HSE06 run on α-aluminum(III) oxide, pair made of a substitutional Ge impurity at the Al site and a vacancy on the Al sublattice, lowest-energy state along the hop path (remark: a rival form or path lies close; not checked against measurements) finished: trace of the relaxation volume tensor for q = -2, EF at the VBM = 6.1 Å3, V_rel (q = -2, EF = CBM) = -10.3 Å3
PBE0-D3(BJ)//ωB97X-D3(BJ) run on gaseous Ge2H4, name: digermene finished: vertical ionization energy = 8.07 eV
ωB97M-V/SMD//B3LYP-D4 with no outer waters run on C2H3O3⁻ in water, singlet, protonated at alcohol O; ligand, in any protonation state: glycolate finished: energy of the highest occupied molecular orbital = -9.663 eV, E(LUMO) (may correspond to a diffuse state) = 1.121 eV, implicit-solvent free energy of solvation = -275.6 kJ mol⁻¹, dipole moment about the center of mass = 4.49 D
r2SCAN+rVV10 run on Ir_2 cluster on the clean MgO(100) surface, lowest-energy structure lying parallel to the surface finished: closest Ir···Ir contact within the cluster = 2.31 angstrom, minimum distance to surface O atoms = 2.06 angstrom, Q_Bader of the cluster = -0.55 e, ms of the cluster (Hirshfeld, net) = 3.6 μ_B, E_adh (vs. isolated cluster at its as-adsorbed geometry, positive if bound) = 2.73 eV
r2SCAN+rVV10 run on slab model of the orthorhombic Pca21 HfO2 (001) surface (free-standing, 6 cation layers), polar c axis, 1×2 supercell, 3 OH⁻ adsorbed on the positive surface and as many H⁺ on the negative surface per 52 Å² cell (remark: not checked against measurements; includes the effect of the field from its faces' net charge; rough, as the bare film leaves this phase) finished: reaction energy ΔE per +/− charge pair deposited on the surfaces of the adsorbate-free slab, with H2O as reactant (negative if downhill) = -1.822 eV
PBE0-D3(BJ)//ωB97X-D3(BJ) run on the gas-phase ion-pair formation e⁻ + Sn(NH2)4 → Sn(NH2)3⁺ + NH2⁻ + e⁻ (remark: not checked against measurements; a structure keeps a stray imaginary mode) finished: thermodynamic threshold energy at 0 K = 9.04 eV
rev-vdW-DF2 run on elementary step CH2C(CH2)CH2O* + * → CH2C(CH2)CHO* + H* on Ru(0001) (remark: this method missed its lab check) finished: activation energy from the adsorbed reactant = 0.43 eV
HSE06 run on monoclinic zirconium(IV) oxide (No. 14), substitutional Ta impurity at the Zr site, most stable geometry for each charge state (remark: the supercell may bias an open shell's anisotropy; not checked against measurements) finished: rate of change of formation energy with (001) in-plane biaxial tensile strain at charge 0 = 54 meV/%, slope of defect formation energy vs. axial tensile strain, uniaxial stress in the [100] direction, q = 0 = 12 meV/%
HSE06 on r2SCAN geometries run on amorphous InGaZnO4 (cooled at 270 K/ps), H atom (of a hydroxyl; nearest O at 0.980 and 1.81 Å; its O has Ga at 1.87 Å (which has 4 O), Zn at 2.09 Å (5 O), Ga at 2.29 Å (5 O)) at interstitial H (charge -1; as a hydroxyl; nearest metals Ga at 2.3 Å, Ga at 2.3 Å, Zn at 2.4 Å, Zn at 2.5 Å and In at 3.2 Å) (remark: such values missed their lab check, which had only other elements; a learned potential made the glass; metals trap two of the electrons, and in HSE06 such forms are almost never as stable as charge +1; includes a lasting rearrangement of the glass) finished: C_Q(²H) = 0.247 MHz, quadrupolar asymmetry = 0.07
r2SCAN+rVV10 run on HF adsorbed on Si(100)-(2×1), with one F on each dimer atom, coverage 0.85 per nm², intact finished: net charge of the adsorbed species by Bader partitioning = -0.01 e, adsorption-induced vacuum level shift = -0.23 eV
transition-state theory on rev-vdW-DF2//r2SCAN+rVV10 run on β-Si3N4(0001) bearing 6.0 NH2 groups and 6.0 NH groups per nm², reaction N-H* + SiMe3(NHSiMe3) → N-SiMe3* + SiMe3(NH2) (first ligand exchange), A = 1.50 nm² per surface cell (remark: r2SCAN+rVV10 missed its lab check on barriers) finished: log10 k_ads→TS (k in s⁻¹) at 100 °C = -15.9, log10 k_ads→TS (k in s⁻¹) at 200 °C = -10.1, log10 k_ads→TS (k in s⁻¹) at 300 °C = -6.4, log10 k_ads→TS (k in s⁻¹) at 400 °C = -3.8
CCSD(T) with measured sublimation enthalpies run on reaction MoO2Cl2(g) + H2(g) → Mo(s) + O2(g) + 2 HCl(g) finished: change in enthalpy on reaction, ΔH, at 298 K = 4.40 eV
transition-state theory on r2SCAN+rVV10 (no better than guessing on published processes) run on bare TiN(100) versus amorphous Si3N4 with 4.3 NH2 and 4.3 NH per nm², initial uptake of RuO4 after the inhibitor trimethoxy(phenyl)silane (100 Pa; a layer with a one-molecule gap in each cell wherever it stays), precursor at 10 Pa (remark: this method missed its lab check on sticking probabilities; first steps on ideal surfaces, not a film's selectivity; one patch of a glass that a learned potential made; the limits are for a further step that takes 1 s or no time; the slab has a lower form; this approach missed its lab check on selectivity; uptake on TiN(100) may be too high) finished: lower bound on log₁₀(r_TiN(100)/r_Si3N4) at 150 °C = 7.5, lower bound on log₁₀(r_TiN(100)/r_Si3N4) at 250 °C = 6.9, lower bound on log₁₀(r_TiN(100)/r_Si3N4) at 350 °C = 6.4, upper limit of log10 of the uptake rate on TiN(100) over that on Si3N4 at 150 °C = 10.4, upper limit of log10 of the uptake rate on TiN(100) over that on Si3N4 at 250 °C = 9.2, upper limit of log10 of the uptake rate on TiN(100) over that on Si3N4 at 350 °C = 8.4
HSE06 on r2SCAN+rVV10 geometries run on TiO2 (structure type α-PbO2) with Hf-for-Ti substitution at a level of 6 Hf per 8 f.u., one quasi-random realization, no residual stress (remark: the same calculation in r2SCAN+rVV10 missed its lab check; these methods wrongly put other TiO2 phases below rutile; the α-PbO2-type cell's phonons weren't tested) finished: E_rel (rutile reference) = -44.4 meV per formula unit
r2SCAN+rVV10 run on amorphous TiO2 with 4.1 OH per nm², inhibitor layer of butanethiol (bound by BuSH + OH* → C4H9S* + H2O), 1.46 nm² cell, 0.7 molecules per nm² (remark: one patch of a glass that a learned potential made) finished: surface coverage θ from the molecules' van der Waals radii = 0.24, diameter of the widest gap between adsorbed molecules = 8.5 angstrom, mean h_top of the molecules, measured from the surface = 1.1 angstrom
HSE06-D3//r2SCAN+rVV10 run on SiMe3(NEt2) adsorbed on amorphous SiO2 with 4.1 OH per nm², coverage 0.69 per nm², reacted: SiC7H20N (with H from the surface, unbound) (remark: the same calculation in r2SCAN+rVV10 missed its lab check; one small patch, and a learned potential made the glass; the surface is metastable, as it has a lower form; other products may be lower) finished: ΔE_ads, reactive, from the gas phase (exothermic < 0) = -1.15 eV
optB86b-vdW on r2SCAN geometries run on tetragonal copper dialuminide (No. 140), substitutional Rh impurity at the Al site (remark: not checked against measurements) finished: heat of solution of rhodium (references: bulk Rh and bulk Al) = -0.47 eV
PBE0-D3(BJ)//ωB97X-D3(BJ) run on the gas-phase dissociative ionization e⁻ + ZrI → Zr + I⁺ + 2 e⁻ (remark: not checked against measurements; includes a large, rough spin-orbit shift; a ground state's spin is unsure; an atom's spin-orbit lowering may be too small) finished: thermodynamic threshold energy at 0 K = 13.99 eV
RPBE + transition-state theory with a kT/h prefactor run on near-interface O vacancy in SiO2/Si(001), 5.9 Å into the amorphous SiO2 from interface 1, total charge 0, reaction: Si-Si + HF → Si-F + H-Si (remark: one path at one site in one model; not checked against measurements) finished: log10 kf (kf in s⁻¹, ZPE-corrected) at 125 °C = 7.0, log10 kf (kf in s⁻¹, ZPE-corrected) at 400 °C = 9.6, log10 of the backward rate constant in s⁻¹, including ZPE correction, at 125 °C = -15.3, log10 of the backward rate constant in s⁻¹, including ZPE correction, at 400 °C = -3.6
vdW-DF2 run on bis(1-dimethylamino-2-methyl-2-propoxo)nickel adsorbed on bare Cu(111), molecularly adsorbed at 0.67 per nm² (remark: partly dissociated, with a bond stretched by over 18%) finished: shortest Ni(adsorbate)-Cu(surface) bond length = 2.52 angstrom
r²SCAN run on polar Pca2₁ phase of Hf0.5Zr0.5O2 with 3.12 cat.% Pb and compensating vacancies on 1.56% of O sites, zero stress, single Zr16Hf15PbO63 SQS, homogeneous polarization switching via Pbcm, O ions crossing the cation planes (remark: not checked against measurements) finished: polarization reversal barrier = 153.9 meV per formula unit, reaction energy of polarization switching, E_final − E_initial, without dopant rearrangement = 1.1 meV per formula unit, spontaneous polarization Ps (half the switched charge along c) = 66.8 μC/cm2
r²SCAN run on amorphous multicomponent oxide with In, Ga and Zn cations in a mole ratio of 3:2:1, O atom (bonded to 2 In and 1 Ga; 3.19 Å from the defect) at an O vacancy holding one H (charge +1; as H on metal; the missing O was bonded to 3 In and 1 Ga; nearest metals In at 1.9 Å, In at 2.2 Å, In at 2.6 Å, Ga at 2.7 Å and In at 3.8 Å) (remark: not checked against measurements; a learned potential made the glass; without the cell's charged background, about 0.2 eV higher per unit of positive charge; with the core hole its sign may differ) finished: initial-state O 1s core-level shift (CLS) from the mean O binding energy in the defect-free film = -0.20 eV, O 1s binding energy shift in the initial-state approximation, relative to the same atom without the defect = 0.08 eV
rev-vdW-DF2 on r2SCAN+rVV10 geometries run on organosilicate glass (SiCOH) with CH3/Si = 1 (Si22C22O33H66 model), one Xe atom, at one supercell's bottleneck, with a closest Xe–H contact of 2.90 Å and its centre 0.87 Å from the nearest atom of the empty host (remark: not checked against measurements; the glass is a bond-switching model; a lower path may be missing) finished: permeation barrier (highest point on the lowest-barrier path through the glass, relative to the free gas) = 0.61 eV, Ea for diffusion (highest transition state on the easiest route through the glass vs. the most stable site) = 0.88 eV
r2SCAN+rVV10 run on single Ni adatom on monolayer MoS2 finished: dTS(ad–S), shortest, lowest-barrier hop = 2.02 angstrom, zTS − z_top(clean) for the lowest-barrier hop = 1.06 angstrom, QTAIM (Bader) charge at the saddle point of the lowest-barrier hop = 0.41 e, absolute Hirshfeld spin moment of the adatom at the saddle point of the easiest hop = 0.00 μ_B